Within r²SCAN+rVV10, the P21/c monoclinic phase of ZrO2 with In dopants on 12.5% of cation sites and Nb co-dopants on 12.5% (fully relaxed, single Zr24In4Nb4O64 SQS) (remark: not checked against measurements) is found to have a Hill bulk modulus of 151 GPa and a Hill shear modulus of 84 GPa.
The etch step (*N)2(*NH)Hf(NH2) + HF(g) + H2O(g) → (*N)2(*NH)HfF + H2O(g) + NH3(g) (HF replacing NH2, with H2O as the proton's relay; Hf in place of the reacting Si atom; the site also has a dative bond to *NH) on (0001)-oriented β-Si3N4 covered by NH2 and NH species at respective areal densities of 6.0 and 6.0 per nm² (1.50 nm² surface cell) was studied in r²SCAN+rVV10, where its highest occupied level of the slab (before the step, relative to vacuum) equals -4.28 eV, its lowest unoccupied level of the slab (before the step, relative to vacuum) equals -0.64 eV, its highest occupied level of the slab (after the step, with any gaseous product gone, relative to vacuum) equals -4.53 eV and its lowest unoccupied level of the slab (after the step, with any gaseous product gone, relative to vacuum) equals -0.72 eV.
An In atom (bonded to 6 O at 2.08 to 2.31 Å) in reduced-density amorphous InGaZnO4 (ρ = 4.75 g cm⁻³) (melt-quench model no. 7, without defects) was studied in r2SCAN (remark: such values missed their lab check, which had only other elements; a learned potential made the glass), where its quadrupole coupling C_Q of ¹¹⁵In equals 144 MHz and its field-gradient asymmetry η equals 0.77.
splitting of chemisorbed SiCl2F2 into adsorbed SiCl2F and a fluorine adatom on Si-terminated Mo3Si(110) was studied in RPBE//rev-vdW-DF2 (remark: DFT didn't follow the whole path; the reactant is unbound in this method, so this means little), where its activation barrier from the adsorbed reactant equals 0.65 eV.
The initial uptake of (cyclopentadienyl)trimethoxohafnium with no inhibitor on bare copper(111) versus amorphous SiO2, OH coverage 4.1 nm⁻² (precursor gas at 10 Pa) was studied in transition-state theory on r²SCAN+rVV10 (no better than guessing on published processes) (remark: this method missed its lab check on sticking probabilities; first steps on ideal surfaces, not a film's selectivity; one patch of a glass that a learned potential made; the limits are for a further step that takes 1 s or no time; the slab has a lower form; this approach missed its lab check on selectivity), where its lower limit of log10 of the uptake rate on Cu(111) over that on SiO2 (150 °C) equals -1.7, its lower limit of log10 of the uptake rate on Cu(111) over that on SiO2 (250 °C) equals -5.2, its lower limit of log10 of the uptake rate on Cu(111) over that on SiO2 (350 °C) equals -6.0, its upper limit of log10 of the uptake rate on Cu(111) over that on SiO2 (150 °C) equals -0.2, its upper limit of log10 of the uptake rate on Cu(111) over that on SiO2 (250 °C) equals -1.3 and its upper limit of log10 of the uptake rate on Cu(111) over that on SiO2 (350 °C) equals -1.8.
The reaction Ge* + HCOOH(g) → Ge(HCOO)* + H* (on O) at a top Ge atom (originally bonded to 5 O) on bare rutile GeO2(110) (1.43 nm² cell) was studied in HSE06-D3(BJ)//r²SCAN+rVV10 (remark: not checked against measurements; sensitive to the slab's thickness), where its reaction energy of the ligand's uptake equals -2.42 eV.
wurtzite AlN alloyed with In at 25% of cation sites, with In filling contiguous (0001) planes in turn (variable-cell relaxation to zero stress, Al36In12N48 supercell, single-domain state) was studied in HSE06 (remark: the same calculation in r2SCAN+rVV10 missed its lab check), where its piezoelectric constant d33 equals 4.4 pm/V, its piezoelectric constant d31 equals -2.1 pm/V, its piezoelectric constant d15 equals -4.7 pm/V and its piezoelectric constant d33,f of a clamped film (along c) equals 3.23 pm/V.
oxygen-deficient antipolar Pbca Hf0.5Zr0.5O2 with cation fractions of 3.12% Gd and 3.12% Ga compensated by vacancies at 1.56% of the oxygen positions (fully relaxed, single Hf15Zr15GdGaO63 SQS) was studied in r²SCAN+rVV10, where its effective coordination number of Gd equals 6.9, its mean bond length of Gd equals 2.301 Å, its effective coordination number of Hf equals 6.8, its mean bond length of Hf equals 2.137 Å, its effective coordination number of Zr equals 6.6 and its mean bond length of Zr equals 2.139 Å.
The jump of one solute Zr atom into a neighboring Ag vacancy in Ag (Fm-3m) (2.9 Å jump with fractional vector 0, 0.5, 0.5) was studied in RPBE + a wind-force scattering model (remark: the same calculation in r2SCAN missed its lab check; may depend on the cell's size), where its electron-wind coefficient K, the wind's effective charge times the resistivity (negative if pushed along the electron flow) (current along the jump) equals -652 μΩ cm.
Within r2SCAN, an O vacancy (charge +1; the missing O was bonded to 4 In; nearest metals In at 2.0 Å, In at 2.3 Å, In at 2.4 Å, In at 2.8 Å and In at 4.0 Å) in In2O3 in the amorphous phase (remark: not checked against measurements; a learned potential made the glass; it may ionize in a larger cell; this form is never the stable one in HSE06) is found to have a standard deviation of the whole ESR pattern from In, Ga and H hyperfine splittings of 341.5 mT, a standard deviation of the whole ESR pattern from In, Ga and H hyperfine splittings (without the nucleus that adds most) of 38.6 mT and a participation ratio of the spin (as a share of a cell of about 180 atoms) of 0.052.
Within LAK on r²SCAN+rVV10 geometries, 2H-MoTe2 (space group P63/mmc) with Re replacing 4.17% of the Mo atoms (5.4×10²⁰ cm⁻³) (bulk layered crystal, periodic array of neutral dopants, at the undoped r2SCAN+rVV10 lattice, site symmetry mm2, no spin-orbit coupling) (remark: not checked against measurements; another form is close in energy, and other methods may prefer it) is found to have a band velocity relative to the undoped band's (corrected for the array's band folding, conduction band, at the level that one electron per dopant would reach) of 0.98, a spectral weight kept by the unfolded band (conduction band, at the level that one electron per dopant would reach) of 87 %, a share of the band on Re (conduction band, at the level that one electron per dopant would reach) of 4.6 % and a share of the band on the replaced atom before doping (conduction band, at the level that one electron per dopant would reach) of 3.1 %.
Within HSE06 (relaxed in HSE06), O interstitial in amorphous In-Ga-Zn-O (In:Ga:Zn = 3:2:1) (at a site where it rests at charge 0 as a peroxide ion, with O bonded to In at 2.35 Å, In at 2.38 Å, In at 2.44 Å, and O bonded to In at 2.13 Å, In at 2.17 Å, In at 2.43 Å) (remark: a learned potential made the glass; not checked against measurements, and a related check on crystals missed; the RPA puts such levels lower in energy; one site in one model) is found to have a transition level below conduction band (0/-2) of 1.10 eV.
A freestanding 0.92-nm-thick (111)-oriented thin film of titanium aluminide (#123) (hkl in the 4-atom cell basis, number of atomic layers = 4) was studied in PBEsol on rescaled r²SCAN geometries (remark: functionals differ widely on its moments), where its largest atomic magnetic moment equals 0.39 μB, its lowest atomic magnetic moment (negative if opposed to the largest) equals -0.01 μB and its net sum of the atomic magnetic moments (per 8-atom cell) equals 0.78 μB.
CH3C(O)CHCCH2 adsorbed on Al3Sc(111) exposing both Al and Sc atoms was studied in optB88-vdW//rev-vdW-DF2 (remark: the same calculation in rev-vdW-DF2 missed its lab check), where its adsorption energy (negative if bound) equals -3.29 eV and its formation energy (against CH4(g), H2O(g) and H2(g)) equals 3.85 eV.
A Ga atom (bonded to 4 O; 3.38 Å from the defect) at an O vacancy holding two H (charge 0; as two H on metals; the missing O was bonded to 1 In, 2 Ga and 1 Zn; nearest metals Ga at 1.8 Å, Ga at 2.1 Å, In at 2.1 Å, Zn at 2.6 Å and Zn at 3.6 Å) in amorphous InGaZnO_x (In/Ga/Zn molar ratio 1/2/1) was studied in r2SCAN (remark: not checked against measurements; a learned potential made the glass; with the core hole its sign may differ), where its initial-state Ga 1s binding-energy shift (relative to its element's mean in the defect-free film) equals -0.10 eV and its initial-state Ga 1s binding-energy shift (relative to the same atom without the defect) equals 0.06 eV.
H3PO4-assisted hydrolysis of the Si–O bond in Si(OH)3-OZr(OH)3 (zirconium silicate cluster model) in aqueous solution (3 additional explicit water molecules, 1 M etchant, associative mechanism) was studied in ωB97M-V/SMD//B3LYP-D4 (remark: this method missed its lab check; the metal has fewer neighbors than in many solids, so may react far more easily than its film; the metal may hold too few waters; forms with a further bridge, which can be much lower, were left out), where its Gibbs energy barrier at 25 °C (largest rise from the reactants or any minimum reached first) equals 85.8 kJ/mol and its log10 of the Eyring rate per bond in s⁻¹ (25 °C, 1 mol/L of etchant) equals -2.2.
perovskite BaTiO3 with 1 Y for Ti and 1 Nb for Ti in 8 formula units (lowest arrangement found, stress-free, space group Cm, pseudocubic axes a ≤ b ≤ c) was studied in r²SCAN+rVV10 (remark: not checked against measurements), where its lattice constant a equals 4.051 Å, its lattice constant b equals 4.051 Å, its lattice constant c equals 4.125 Å, its volume per formula unit equals 67.68 Å³, its mean bond angle at the anions that join octahedra equals 171.3 degrees and its largest deviation of a cell angle from 90° equals 0.2 degrees.
Within LDA + Landauer transport, Co substituting for Al at the Σ3 (112)[1-10] symmetric tilt grain boundary in CsCl-type RuAl (2.29 solute atoms per nm²) (remark: the same calculation in r2SCAN missed its lab check on pure metals' clean boundaries; what a magnetic solute adds depends strongly on the functional; the functionals differ on the solute's moment; may not be converged; its magnetic state is unsure) is found to have a specific resistance added to the clean boundary's of 0.474 fΩ m², a specific resistance of 1.09 fΩ m², a mean electron reflection probability of 59.9 % and a Landauer conductance per area of 0.5485 ×10¹⁵ S/m².
Within B2GP-PLYP-D3(BJ)//ωB97X-D3(BJ), the gas-phase dissociative electron attachment e⁻ + GaMe2(OSiH3) → GaMe(OSiH3) + CH3⁻ (remark: not checked against measurements) is found to have a thermochemical threshold energy at 0 K of 3.18 eV.
Within binary-encounter-Bethe (BEB) theory on Hartree-Fock orbitals with an ωB97M-V threshold, gaseous WF5(NEt2) (name: (diethylamido)pentafluorotungsten) (remark: not checked against measurements; Hartree-Fock's electronic state may differ from DFT's) is found to have an electron-impact ionization rate coefficient (Maxwellian electrons, kT = 2 eV) of 1.4e-16 m³/s, an electron-impact ionization rate coefficient (Maxwellian electrons, kT = 3 eV) of 1.4e-15 m³/s, an electron-impact ionization rate coefficient (Maxwellian electrons, kT = 5 eV) of 1.2e-14 m³/s and an electron-impact ionization rate coefficient (Maxwellian electrons, kT = 10 eV) of 8.9e-14 m³/s.
Within ωB97X-D3(BJ), gaseous Ge(OEt)4⁻ (doublet, anion of: tetraethoxygermane) (remark: the ion is at best metastable) is found to have a zero-point energy of 7.645 eV.
Within B2GP-PLYP-D3(BJ)//ωB97X-D3(BJ), the gas-phase dissociation Ta(NEt)Br3 → TaBr3 + NEt (remark: not checked against measurements; a ground state's spin is unsure) is found to have a bond dissociation energy at 0 K of 6.69 eV.
Within transition-state theory with Eckart tunneling on ωB97M-V//ωB97X-D3(BJ), the gas-phase oxygen transfer Ru(tmm)(CO)2 + N2O → RuO(tmm)(CO)2 + N2 (tmm: trimethylenemethane) (remark: this method missed its lab check on rates; needs a change of spin, so may be far slower) is found to have a log10 of the reaction probability per collision (100 °C, singlet path, high-pressure limit) of -19.8, a log10 of the reaction probability per collision (200 °C, singlet path, high-pressure limit) of -16.4, a log10 of the reaction probability per collision (300 °C, singlet path, high-pressure limit) of -14.1 and a log10 of the reaction probability per collision (400 °C, singlet path, high-pressure limit) of -12.5.
wurtzite AlN doped with 4.17% Y on the cation sites (0 GPa, Al46Y2N48 quasirandom supercell, single configuration, one polar domain) was studied in HSE06 (remark: not checked against measurements), where its elastic constant C11 equals 381 GPa, its elastic constant C12 equals 140 GPa, its elastic constant C13 equals 114 GPa, its elastic constant C33 equals 352 GPa and its elastic constant C44 equals 115 GPa.
Within harmonic transition-state theory on optB88-vdW//rev-vdW-DF2, splitting of chemisorbed CH3NCH into adsorbed CH2NCH and a hydrogen adatom on Si-terminated TaSi2(10-12) (remark: the same calculation in rev-vdW-DF2 missed its lab check on barriers) is found to have a log10 of the forward rate constant in s⁻¹ (200 °C) of 0.5, a log10 of the forward rate constant in s⁻¹ (300 °C) of 2.7 and a log10 of the forward rate constant in s⁻¹ (400 °C) of 4.2.
One Kr atom in amorphous SiCN:H dielectric whose H atomic fraction is 21% (represented by Si46N32C26H28) was studied in r²SCAN+rVV10 (remark: not checked against measurements; the glass is a bond-switching model), where its barrier to permeation (highest point of the easiest path through the glass, relative to the free gas, median over 5 cells) equals 3.47 eV and its barrier to permeation with zero-point energy (highest point of the easiest path through the glass, relative to the free gas, median over 5 cells) equals 3.50 eV.
gaseous MoF5 was studied in ωB97M-V//ωB97X-D3(BJ), where its ground-state spin multiplicity equals 2.
Cu_Al in fcc aluminum was studied in RPBE (remark: the same calculation in PBEsol missed its lab check), where its relaxation volume equals -5.9 Å³, its slope of the formation energy with tensile biaxial strain in the (111) plane equals 30 meV/% and its slope of the formation energy with tensile strain under uniaxial stress along [100] equals 8 meV/%.
solid Ga(BH4)(Me)2 (molecular crystal, space group P212121, 4 formula units per primitive cell) was studied in PBE0-D4//rev-vdW-DF2 (remark: the same calculation in rev-vdW-DF2 missed its lab check on differences between like compounds), where its static sublimation energy (no vibrations) equals 67.3 kJ/mol, its sublimation enthalpy at 298 K equals 61.0 kJ/mol and its D4 dispersion part of the static sublimation energy equals 57.1 kJ/mol.
Within r²SCAN+rVV10, single Ru atom on freestanding 1H-MoSe2 monolayer with one Se vacancy in the top Se layer (TS for passing through the sheet) is found to have a height above the sheet's mid-plane of -0.93 Å, a Bader charge of Ru of -0.03 e, a Hirshfeld moment of Ru of 0.37 μB, a net spin moment of 0 μB, a shortest Ru-Mo distance of 2.15 Å and a shortest Ru-Se distance of 2.36 Å.
Within r²SCAN+rVV10, perovskite-phase SrTiO3 with Ba occupying 4 of the Sr sites in 8 formula units (one quasi-random cell, (001) film at -2% biaxial strain, space group P42mc) (remark: not checked against measurements; for one orientation of the dopants) is found to have a largest displacement of O from its ideal site of 0.08 Å.
A Cl atom (bonded to 3 Mo of the surface; one of 3 alike) of reacted InCl3 (split into In (on Mo) and 3 × Cl (on Mo)) on bare Mo(110) (coverage 0.89 per nm²) was studied in RPBE ΔSCF on r²SCAN+rVV10 geometries (remark: not checked against measurements; other products may be lower), where its core-level Cl 2p3/2 binding-energy shift (relative to Cl bonded to In in gaseous InCl3, after adding the adsorbate-free surface's work function) equals -2.01 eV.